Calculated properties

the reaction Si2H6* → 2 SiH3* on Ru(10-15) precovered with 5.9 Si per nm², 1.35 nm² cell
functional: harmonic transition-state theory on optB88-vdW//rev-vdW-DF2
remark: the same calculation in rev-vdW-DF2 missed its lab check on clean surfaces' barriers; an adsorbate has partly split; an adsorbed state may be short-lived; it may split as it lands
log10 of the forward rate coefficient in s⁻¹ at 200 °C: 9.9
log10 of the forward rate coefficient in s⁻¹ at 300 °C: 10.4
log10 of the forward rate coefficient in s⁻¹ at 400 °C: 10.7

BP (F-43m) with Se on 1.56% of the P sites (6.7×10²⁰ cm⁻³), periodic array of neutral dopants, at the undoped r2SCAN lattice, no spin-orbit coupling
functional: r²SCAN
remark: the same calculation in HSE06 missed its lab check
computed host band gap change from the same number of free electrons alone (jellium countercharge, no dopant atoms): -0.005 eV
optical mass of the pristine host at the same free-electron density with compensating jellium: 0.376 m_e
unscreened plasma frequency of the undoped host with the same number of electrons in a jellium background: 1.57 eV

cubic zinc(II) sulfide, Zn-vacancy-assisted migration of Zn-site In, path: the lowest for long-range travel, charge -1
functional: r²SCAN
remark: a rival form or path lies close; not checked against measurements
E$_{m}$(ΔV/V$_{0}$ = -1.5%, hydrostatic strain): 1.429 eV
E$_{m}$(ΔV/V$_{0}$ = +1.5%, hydrostatic strain): 1.389 eV
E$_{m}$ at -2% biaxial (001) in-plane strain, most favourable orientation: 1.302 eV
E$_{m}$ at +2% biaxial (001) in-plane strain, most favourable orientation: 1.328 eV
activation energy for migration in the most favorable orientation, uniaxially stressed along [110] to -1% strain: 1.370 eV
activation energy for migration in the most favorable orientation, uniaxially stressed along [110] to +1% strain: 1.391 eV

molybdenum phosphide in P$\bar{6}$m2, hexagonal, solute Zn atoms, rich limits from the elemental reference phases or the onset of spontaneous vacancy formation, neglecting secondary compound phases
functional: optB86b-vdW on r²SCAN geometries
remark: not checked against measurements
Q$_{int}$ (equilibrium, Mo-rich, from the most stable site): 5.34 eV
Q$_{int}$ (equilibrium, P-rich, from the most stable site): 4.67 eV